gold (space group Fm3̄m, No. 225), substitutional Mo atom | optB86b-vdW on r²SCAN geometries | Mo magnetic moment: 1.40 μ_B
rhodium metal (space group Fm3̄m, No. 225), molybdenum impurity atom on the (111) facet, vicinal (332) face without reconstruction, 12.3 Å terraces separated by close-packed B ledges (triangular microfacets), one Mo solute per 8.0 Å of ledge, replacing an outermost-layer Rh atom at the foot of the ledge | LDA on rescaled PBEsol geometries | Mo magnetic moment: 0.0 μ_B
W (space group Im-3m), solute Mo on the (110) surface, unreconstructed, with the step along [1-11], on the vicinal (5 4 -1) surface with terraces 11.6 Å wide, one Mo per 8.2 Å of step, with Mo in place of a step-edge W atom | r²SCAN+rVV10 on rescaled PBEsol geometries | Mo magnetic moment: 0.0 μ_B